DFT results

* (010) orthorhombic GeSi3 surface in Pmc2_1, hydrogen-terminated film, 13.4 Å thick: PET-OMAD-S (machine-learned potential) surface formation energy with respect to the bulk and H2 molecules 0.202 J m-2
* AuIn4 in Ccce: MACE-MPA-0 (machine-learned potential) (remark: without LO-TO splitting) maximum zone-center phonon frequency (no LO-TO splitting) 126 cm^-1